Calculated properties

formula & symmetry & case & method & result \\
\hline
Hf3ZrO8 & Pm & F substituting for O (site 2 of 8), 1 in 16 & DFT (r2SCAN) & lattice parameter a 5.625 Å; b-axis lattice constant 3.299 Å; unit-cell edge length c 6.530 Å; ⟨d$_{NN}$⟩ (dopant site, 3-fold coordination) 2.271 Å; per-atom volume change ΔV/V$_0$ 1.367 % \\
K$_6$O$_2$Se & P$\bar{3}$1m, trigonal & (11$\bar{2}$0) facet, 6.9 Å thick layer & hybrid DFT (HSE06) & mean nearest-neighbor separation 2.558 Å; film thickness (nucleus to nucleus) 5.613 Å; minimum nearest-neighbour distance 2.391 Å \\